First-principles data

With DFT-r2SCAN, we obtain for Cs$_2$TlBiF$_6$ (No. 225) a bulk modulus of 33 GPa. Calculations on Sc5Sn2Sb2 (Cmce) with DFT-r2SCAN yield a bulk modulus of 74 GPa. Calculations on La$_6$Bi$_3$SbTe$_2$ (No. 12) with r2SCAN+rVV10 yield a bulk modulus of 56 GPa. Calculations on Sc$_8$Ni$_2$Rh (No. 12) with DFT-r2SCAN yield a bulk modulus of 83 GPa. With DFT-r2SCAN, we obtain for Ti$_6$Ga$_2$C (No. 189) a bulk modulus of 144 GPa. Calculations on Zn$_2$O(SO$_4$) (No. 12) with DFT-r2SCAN yield a bulk modulus of 63 GPa. With r2SCAN+U, we obtain for MgCoO(PO$_4$) (No. 2) a bulk modulus of 130 GPa. With DFT-r2SCAN, we obtain for W$_7$Mo (No. 166) a bulk modulus of 314 GPa.